We ran LAK on r2SCAN geometries on an O atom (bonded to 1 Ga and 2 Zn; 2.54 Å from the defect) at an O vacancy holding one H (charge -1; as H on metal; the missing O was bonded to 1 Ga and 2 Zn; nearest metals Zn at 1.8 Å, Zn at 2.5 Å, Ga at 2.7 Å, Zn at 3.4 Å and Ga at 3.8 Å) in low-density amorphous structure of InGaZnO4 at 5.53 grams per cubic centimetre (remark: such values missed their lab check; a learned potential made the glass; metals trap two of the electrons, and in HSE06 such forms are almost never as stable as charge +1) and found that its nuclear quadrupole coupling constant C_Q of ¹⁷O is 4.20 MHz.

When interstitial Li in β-Si3N4 (P63/m, No. 176) (charge state +1) is calculated with DFT-PBEsol, the Li-N bond length (6 nearest N atoms) is 2.45 Å.

We ran hybrid DFT (HSE06) on interstitial Zn in Si2CN4 (Aea2, No. 41) (remark: this charge state isn't settled) and found that its nearest-neighbour Zn–N distance, charge state +2 is 2.05 Å, its nearest-neighbour Zn–C distance, charge state 0 is 2.68 Å, its nearest-neighbour Zn–C distance, charge state -2 is 1.94 Å and its nearest-neighbour Zn–C distance, charge state -3 is 1.95 Å.

We ran r2SCAN+rVV10 on the band of the antisymmetric deformation of SiH3 bonded to Si (2 modes per cell) at the reacting site after the step Si2H6(g) → Si2H5* + H* (at an adatom and the nearest rest atom (bare Si and bare Si)) on clean Si(111)-2×2 with adatoms (supercell cross-section 1.5 nm²) (remark: the product may have lower forms) and found that its position of the band's lowest-lying mode in the harmonic approximation is 929 cm⁻¹ and its harmonic wave number of the uppermost mode in the band is 938 cm⁻¹.

When the gas-phase reaction CH3CH(CH3)NCHCHNC(CH2)CH3 → CH3C(CH2)NCHCHNH + CH3CHCH2 is calculated with rev-vdW-DF2//PBE0-D3(BJ) (remark: not checked against measurements), the reaction enthalpy at 298 K is 95.0 kJ/mol.

We ran rev-vdW-DF2//r2SCAN+rVV10 on the reaction O-H* + SiMe3(NEt2) → O-SiMe3* + HNEt2 (first ligand exchange) on amorphous SiO2 with 4.1 OH/nm² (periodic surface cell, 1.45 nm²) (remark: not checked against measurements; one patch of a glass that a learned potential made; the reference surface relaxed to a lower form) and found that its pre-reaction adsorption energy, negative when bound is -0.97 eV, its reaction energy ΔE, separated reactants → separated products is -0.95 eV, its E(separated products, best site found) − E(separated reactants) is -1.00 eV, its E_rxn with the gaseous product still adsorbed, relative to the separated reactants is -1.46 eV and its ΔE_des of the gaseous product is 0.51 eV.

When the reaction Hf(NMe2)4 → C8H23HfN4* + H* (by C-H scission; Hf(NMe2)4 = tetrakis(dimethylamido)hafnium) at a full inhibitor layer of butanoic acid (bound by nPrCOOH → C4H7O2* + ½ H2; 6.3 per nm²) on bare Ru(0001) surface (1.57 nm² periodic slab, gas held at 10 Pa) is calculated with transition-state theory on r2SCAN+rVV10 (remark: not checked against measurements; from a constrained structure, not a true saddle; the inhibitors move aside, over an unknown barrier; with estimated vibrations), the Arrhenius activation energy of the surface reaction starting from the adsorbed state at 250 °C is 7.05 eV, the base-10 logarithm of the Arrhenius A factor for reaction from the adsorbed precursor state in s⁻¹ at 250 °C is 8.6, the log10(k/s⁻¹) from the adsorbed state at 250 °C is -59.3 and the lg of the reactive collision probability at the surface at 250 °C is -74.0.

We ran a mean-field microkinetic model on optB88-vdW//rev-vdW-DF2 (worse than guessing on published processes) on the Rh(Me-amd)(CO)2/NH3 process for thermal Rh ALD on Rh(111) (doses: 10 Pa for 2 s then 100 Pa for 10 s, with 5 s purges, Me-amd: N,N'-dimethylacetamidinate) (remark: this model missed its lab check; the model has no sink for the precursor's carbon, so any that stays limits growth; no growth of Rh, with solid C favoured; that may be false, as this functional puts deposition too far uphill) and found that its net areal density of Rh atoms added per cycle at 100 °C is 0.011 atoms/nm².

When a free-standing 1.09 nm diameter [100] nanowire of NiSi (Pnma) (40 atoms per repeat, as Ni20Si20) is calculated with RPBE on rescaled r2SCAN geometries (remark: this method missed its lab check on elements' work functions; partly reconstructed from the ideal cut), the WF is 4.58 eV.

When the gas-phase reaction ScCp2Me → ScCp2 + Me is calculated with a collision-limit estimate on ωB97M(2)//PBE0-D3(BJ) (remark: not checked against measurements), the log10 of the upper limit to the high-pressure-limit rate constant (s⁻¹) at 200 °C is -11.1, the log10 of the upper limit to the high-pressure-limit rate constant (s⁻¹) at 300 °C is -6.0 and the log10 of the upper limit to the high-pressure-limit rate constant (s⁻¹) at 400 °C is -2.4.

We ran PBE0-D3(BJ)//ωB97X-D3(BJ) on gaseous SiEt(OMe)2 (name: ethyldimethoxosilicon) (remark: not checked against measurements) and found that its vertical ionization energy is 7.21 eV, its adiabatic ionisation energy is 5.92 eV, its vertical electron affinity is 0.27 eV, its adiabatic electron affinity is 1.04 eV and its E(neutral) − E(anion) at the anion's equilibrium geometry is 1.76 eV.

When the reaction Hf(NEtMe)4 → Hf(NEtMe)3* + NEtMe* (Hf(NEtMe)4 = tetrakis(ethylmethylamido)hafnium) on bare W(110) surface (simulation cell cross-section 1.13 nm²) is calculated with RPBE//r2SCAN+rVV10 (remark: not checked against measurements), the ΔE, separated reactants → adsorbed products, annealed surface is 0.39 eV.

When the etch step *Zn + *OH + HF(g) → *Zn-F + H2O(g) (HF turning OH into H2O) on hydroxylated wurtzite ZnO(0001), with 5.6 bridging OH per nm² (1.08 nm² cell) is calculated with r2SCAN+rVV10 (remark: the polar slab has an unscreened field), the zero-point contribution to the reaction energy with reactants and products both at infinite separation is 0.03 eV.

We ran optB88-vdW//rev-vdW-DF2 on SiH3F adsorbed at the Ru/Si-terminated (110) face of CsCl-type RuSi (remark: the same calculation in rev-vdW-DF2 missed its lab check; some starts fell apart, so it may be short-lived) and found that its adsorption energy (negative values indicate binding) is -1.48 eV and its formation energy w.r.t. HF(g) + SiH4(g) + H2(g) is -2.64 eV.

When Li-Sc co-doped wurtzite ZnO with 25% Li and 25% Sc on the cation sites (zero stress, one Zn24Li12Sc12O48 special quasirandom structure (SQS)) is calculated with r2SCAN+rVV10, the mean Z*⊥(O), perpendicular to c is -2.07 e and the mean BEC of O along c is -2.25 e.

We ran r2SCAN-D4//PBE0-D3(BJ) on the gas-phase reaction Ta(NMe2)5 + H2O → Ta(NMe2)4(OH) + HNMe2 (remark: not checked against measurements) and found that its reaction enthalpy at 298 K is -52.0 kJ/mol.

We ran r2SCAN ΔSCF on a Ga atom (with a share of the trapped electrons; neighbours O at 1.88, 1.89 and 1.90 Å; nearest metal Ga at 2.56 Å; 1.6 Å from the defect) at an O vacancy (charge 0; the missing O was bonded to 2 Ga and 1 Zn; nearest metals Ga at 1.6 Å, Ga at 1.6 Å, Zn at 2.9 Å, Zn at 3.4 Å and Zn at 3.4 Å) in amorphous gallium-zinc oxide (1:2 Ga:Zn) (remark: not checked against measurements; a learned potential made the glass; includes a lasting rearrangement of the glass) and found that its ΔEB(Ga 2p) with respect to the pristine-film Ga average is -0.19 eV.

When polar orthorhombic (Pca21) Hf0.5Zr0.5O2 with Ca on 3.12% of the cation sites and compensating vacancies on 1.56% of the O sites ((001) film under -3% biaxial strain, one quasirandom Zr16Hf15CaO63 supercell, lowest of the unconstrained polarization-reversal paths found, 32 f.u. reversed) is calculated with r2SCAN+rVV10 (remark: not checked against measurements; the path passes a structure below both polar states), the energy barrier for polarization reversal is 26.1 meV per formula unit.

When the reaction Zr(acac)* + 3 F* → Zr vacancy + ZrF3(acac)(g) at a top Zr atom (originally bonded to 6 F) on β-ZrF4 (-111) facet (1.80 nm^2 surface supercell) is calculated with r2SCAN+rVV10 (remark: not checked against measurements), the energy change on desorption of the etch product is 2.92 eV.

When the gas-phase reaction Ti(C6H6)2 → Ti(C6H6) + C6H6 is calculated with r2SCAN+rVV10//PBE0-D3(BJ) (remark: not checked against measurements; a ground state's spin is unsure), the reaction enthalpy at 298 K is 319.2 kJ/mol.

We ran PBE0-D3(BJ)//ωB97X-D3(BJ) on dissociative ionization of gaseous ZnO by electron impact to form Zn⁺ + O + 2 e⁻ (remark: not checked against measurements; the neutral has a lower form) and found that its thermodynamic threshold energy at 0 K is 10.49 eV.

When interstitial Si in wurtzite AlN (P63mc, No. 186) (charge state +4) is calculated with hybrid DFT (HSE06) (remark: rough, as an atom is too loosely held to be harmonic), the bond-stretching force constant k between Si and its nearest N neighbor is 23.6 eV/Å², the Si–N stretching force constant for the 2nd to 3rd nearest N atoms is 11.1 eV/Å², the Si–N stretching force constant for the 4th nearest N atom is 5.0 eV/Å² and the bond-stretching force constant k between Si and its nearest Al neighbor is 11.6 eV/Å².

We ran hybrid DFT (HSE06) on N on O's site next to a vacancy of O in α-Al2O3 (R-3c) (charge 0, spin 1/2, about C1 symmetry, nucleus: Al with 5 O at 1.85 to 1.94 Å, with the most spin) and found that its ²⁷Al nuclear quadrupole coupling constant (NQCC) is 6.18 MHz, its quadrupole asymmetry parameter is 0.29, its site spin magnetisation (Voronoi-cell integration) is 0.261 electrons, its s-orbital spin population in the atom's PAW sphere is 0.023 electrons, its atomic p spin population ρp (PAW sphere) is 0.036 electrons and its atomic d spin population ρd (PAW sphere) is 0.012 electrons.

When substitutional As on the Se site in freestanding 1T-ZrSe2 monolayer is calculated with dielectric-dependent range-separated hybrid r2SCAN (remark: such values missed their lab check), the E(+1/-1) - E_VBM is 0.54 eV, the E_CBM - E(+1/-1) is 1.29 eV and the Fermi-level position of the +1/-1 charge-state transition, with the vacuum level as zero is -5.96 eV.